[HSE06 on r2SCAN geometries] InGaZnO4 in the amorphous state, O atom (bonded to 1 In, 1 Ga and 1 Zn; to 1 In, 1 Ga and 2 Zn without the defect; 2.38 Å from the defect) at an O vacancy (charge +2; the missing O was bonded to 2 In and 2 Zn; nearest metals Zn at 2.2 Å, In at 2.3 Å, In at 2.4 Å, Zn at 2.5 Å and Zn at 3.4 Å) (remark: such values missed their lab check; a learned potential made the glass): quadrupole coupling C_Q of ¹⁷O = 5.57 MHz
[ωB97M-V//r2SCAN+rVV10] amorphous SiO2 with 4.1 OH per nm², reaction O-H* + O-ZrCl3* → (O)2ZrCl2* + HCl (later ligand exchange; following O-H* + ZrCl4 → O-ZrCl3* + HCl; the grafted Zr is bonded to one O and one OH of the surface), 1.45 nm² cell (remark: not checked against measurements; one patch of a glass that a learned potential made): reaction energy (to the separated products) = 0.84 eV, reaction energy (to the adsorbed products, before desorption) = 0.55 eV, desorption energy of the gaseous product = 0.29 eV